We ran r²SCAN+rVV10 on trigonal Sc$_{4}$Ge$_{2}$As$_{9}$ (P$\bar{3}$m1) and found that its cell volume per atom is 20.6 Å³/atom.
We ran HSE06 on triclinic Li$_{2}$NiP$_{4}$O$_{12}$ (P$\bar{1}$) (remark: the magnetic order is undecided) and found that its largest atomic magnetic moment is 1.76 μ_B, its magnetisation μ$_{0M}$ is 0.09 T and its energy of the lowest non-ferromagnetic order relative to the ferromagnetic state is 0.0 meV per magnetic atom.
We ran r²SCAN+U on FeO (P21/c) and found that its energy of the lowest non-altermagnetic order relative to the lowest altermagnetic order is -18.6 meV per magnetic atom.
We ran r2SCAN on trigonal Co$_{2}$Ga$_{3}$ (P$\bar{3}$m1) and found that its B$_{0}$ is 141 GPa.
We ran HSE06 on orthorhombic Cu$_{4}$VO$_{4}$ (Immm) and found that its largest atomic magnetic moment is 0.81 μ_B, its magnetisation μ$_{0M}$ is 0.00 T and its energy of the lowest non-ferromagnetic order relative to the ferromagnetic state is -8 meV per magnetic atom.
We ran r2SCAN on Cd2Zn3O5 (Pmn21) and found that its net spin moment is 0.00 μB/atom.
We ran r²SCAN+rVV10 on YMo4N5 (Pmma) and found that its E$_{f}$ is -0.91 eV/atom.
We ran r²SCAN+U+rVV10 on FeRhO2(SO4) (P21/c) and found that its cell volume per atom is 10.5 Å³/atom.
We ran r2SCAN on the (100) surface plane of tetragonal BaSr$_{7}$Ti$_{4}$Tc$_{4}$O$_{24}$ (P4/mmm) (remark: may be polar) and found that its surface energy per unit area is 1.74 J m⁻².
We ran r²SCAN+rVV10 on RhNbF8 (P-1) and found that its calculated energy band gap is 1.75 eV.
When monoclinic SrCu$_{2}$Sn$_{2}$Bi$_{4}$ (P2$_{1}$/m) is calculated with r2SCAN, the density ρ is 8.49 g/cm^3, the E$_{hull}$ (compound itself excluded from the hull) is 45 meV atom⁻¹, the E$_{coh}$ is 2.99 eV/atom and the N(E$_{F}$) is 0.27 per eV per atom.
When CaMnZnP2 (P21/m) is calculated with r2SCAN, the E$_{f}$ is -0.92 eV/atom.